{"formula": "Cu2ZnPbS4", "sg": "Ama2, orthorhombic", "xc": "r2SCAN meta-GGA", "near-Fermi-level density of states (DOS, window half-width ≈ 0.4 eV) [states/eV per atom]": 0.435}
{"formula": "ordered V3Al0.5Ga0.5", "sg": "P-4m2, tetragonal", "xc": "r2SCAN meta-GGA", "near-Fermi-level density of states (DOS, window half-width ≈ 0.4 eV) [states/eV per atom]": 1.171, "spin polarization around the Fermi energy [%]": -12.49, "maximum spin magnetic moment on a single atom [μB]": 0.610}
{"formula": "Co6NiSn2Si2", "sg": "P3m1, trigonal", "case": "cell parameters taken from Co6NiGe2Si2", "xc": "DFT (PBEsol)", "near-Fermi-level density of states (DOS, window half-width ≈ 0.4 eV) [states/eV per atom]": 0.912, "spin polarization around the Fermi energy [%]": -15.06, "maximum spin magnetic moment on a single atom [μB]": 0.558}
{"formula": "In5AlN4Sb2", "sg": "P3m1, trigonal", "xc": "HSE06 hybrid DFT", "near-Fermi-level density of states (DOS, window half-width ≈ 0.4 eV) [states/eV per atom]": 0.173}
{"formula": "Sc6PAs5", "sg": "C2/m, monoclinic", "xc": "DFT (PBEsol)", "near-Fermi-level density of states (DOS, window half-width ≈ 0.4 eV) [states/eV per atom]": 0.154}
{"formula": "ordered HfSe1.8Te0.2", "sg": "P3m1, trigonal", "xc": "rev-vdW-DF2", "near-Fermi-level density of states (DOS, window half-width ≈ 0.4 eV) [states/eV per atom]": 0.170}
{"formula": "PdPtBi2O8", "sg": "P2/m, monoclinic", "xc": "r2SCAN meta-GGA", "near-Fermi-level density of states (DOS, window half-width ≈ 0.4 eV) [states/eV per atom]": 0.329}
{"formula": "Sc6ZnAl5", "sg": "Cmmm, orthorhombic", "xc": "BEEF-vdW", "near-Fermi-level density of states (DOS, window half-width ≈ 0.4 eV) [states/eV per atom]": 0.526}